DFT results

NiTi(PO4)2 (R3, No. 146), element: O by r2SCAN+U => energy to create one oxygen vacancy on a crystal facet 3.89 eV
Zn2PdO4 (P4_122, No. 91), element: O by DFT (r2SCAN) => energy to create one oxygen vacancy on a crystal facet 1.63 eV